Mg<sub>3</sub>In<sub>2</sub>Se<sub>6</sub> (R3, rhombohedral) / r²SCAN+rVV10 / volume 28 Å³/atom
Mg<sub>5</sub>O<sub>4</sub>(OH)<sub>2</sub> (R-3m, rhombohedral) / the RPA on parting layers (on PBEsol's orbitals, with r²SCAN+rVV10's spacing and relaxation) / exfoliation energy by the RPA 18.8 meV/Å²
BaCaSn<sub>2</sub> (Amm2, orthorhombic) / DFT (r2SCAN) / magnetic moment 0.0 μB/atom
InAlSb<sub>2</sub> (I-42d, tetragonal) / r²SCAN+rVV10 / density 5.05 g/cm³ / energy above competing phases -2 meV/atom / cohesive energy 3.22 eV/atom
UZr<sub>2</sub>N<sub>3</sub> (P-3m1, trigonal), temperature: 300 / Boltzmann equation in r²SCAN (remark: without scattering by electrons or spins; metallic, and in good metals electrons carry most of the heat; the lattice part leaves out scattering by electrons, so may be too high) / mean lattice thermal conductivity at 300 K by the Boltzmann equation in r2SCAN 31.58 W/(m K) / lattice thermal conductivity in its worst direction at 300 K by the Boltzmann equation in r2SCAN 13.31 W/(m K) / ratio of the best direction's lattice thermal conductivity to the worst's at 300 K by the Boltzmann equation in r2SCAN 3.06
WMo<sub>7</sub> (R-3m, rhombohedral), (12-32) surface / DFT (r2SCAN) / surface energy 3.2 J/m2
Ga<sub>2</sub>SeS (P-3m1, trigonal) / r²SCAN+D4 / barrier to sliding 1.17 meV/Å²
Sr3Ga2O6 (R3) / HSEsol / calculated least direct gap 4.56 eV / calculated band gap with spin-orbit coupling 4.56 eV / density 4.74 g/cm³ / energy above competing phases 33 meV/atom